YRuSi in P-6m2 | WC | N(E) within ~0.2 eV of EF 0.769 states/eV per atom | mean Fermi speed 3.620 10⁵ m/s
BaAuAlGe2 in I4mm | OFR2 | N(E) within ~0.2 eV of EF 0.344 states/eV per atom
SnSiAs2 in I-42d | MS-B86bl | N(E) within ~0.2 eV of EF 0.082 states/eV per atom
YTiInGa in F-43m | LDA (remark: not the ground state) | N(E) within ~0.2 eV of EF 1.290 states/eV per atom | mean Fermi speed 2.216 10⁵ m/s | spin polarization ratio near the Fermi energy 39.96 % | highest spin moment of any atom 0.471 μB
Pt2S2SeTe in Pm, +2.25% [010]/[100] shear strain | LAK | N(E) within ~0.2 eV of EF 0.130 states/eV per atom
TaTiW2 in Fm-3m | PBEsol | N(E) within ~0.2 eV of EF 1.149 states/eV per atom | mean Fermi speed 5.412 10⁵ m/s | Voigt–Reuss–Hill shear modulus 69.73 GPa | E_Hill 190.2 GPa | C11 320.9 GPa | C12 189.5 GPa
Ti3AuN in Pm-3m, biaxial ε∥ = +1%, (001) plane | MS1 | N(E) within ~0.2 eV of EF 0.593 states/eV per atom | spin polarization ratio near the Fermi energy 45.71 % | highest spin moment of any atom 0.374 μB | ΔE vs. the undeformed cell -0.394 meV atom⁻¹ | half-trace of the in-plane stress tensor (compression negative) 1.849 GPa
SrMgPdGe2 in I-4m2, +1.5% [100]/[001] shear strain | mBEEF (remark: doubtful: the cell may not be fully relaxed) | N(E) within ~0.2 eV of EF 0.331 states/eV per atom | ΔE vs. the undeformed cell 4.579 meV atom⁻¹ | tangential stress 0.704 GPa
FeSi in Pm-3m | rev-vdW-DF2 | N(E) within ~0.2 eV of EF 0.374 states/eV per atom | mean Fermi speed 1.699 10⁵ m/s
IrRhSn4 in P4/mmm | HSE06 | N(E) within ~0.2 eV of EF 0.273 states/eV per atom
ZrRuAuZn in Pmmm | rev-vdW-DF2 | N(E) within ~0.2 eV of EF 0.558 states/eV per atom | mean Fermi speed 4.230 10⁵ m/s
ZrAuAl in P6_3mc, keeping the ZrAuGa lattice | r²SCAN-L | N(E) within ~0.2 eV of EF 0.293 states/eV per atom